Calculated properties

We ran optB88-vdW on AgAuIn2 (Amm2) (in the AgZnIn2 lattice) (remark: doubtful) and found that its Fermi-surface average of v_F is 11.04 10⁵ m/s. We ran HSE06 on MoPt2W (P4/mmm) (in the WMoRh2 lattice) (remark: doubtful) and found that its Fermi-surface average of v_F is 5.687 10⁵ m/s. When Ag2CuSn (I4/mmm) is calculated with LDA (remark: doubtful), the Fermi-surface average of v_F is 10.27 10⁵ m/s. We ran r²SCAN on Sn2CuIn (P4/mmm) (remark: doubtful) and found that its Fermi-surface average of v_F is 10.57 10⁵ m/s. When TaW (Fd-3m) is calculated with MS-B86bl (remark: doubtful), the Fermi-surface average of v_F is 6.906 10⁵ m/s. When Pt3Rh (Pm-3m) is calculated with HSE06 (remark: doubtful), the Fermi-surface average of v_F is 3.881 10⁵ m/s. We ran r²SCAN on Au2CuTa (P4mm) (remark: doubtful) and found that its Fermi-surface average of v_F is 4.883 10⁵ m/s. We ran PBEsol on L12 AgPd3 (under biaxial strain of -2.25% in the (001) plane, other dimensions fixed) (remark: doubtful) and found that its Fermi-surface average of v_F is 3.274 10⁵ m/s.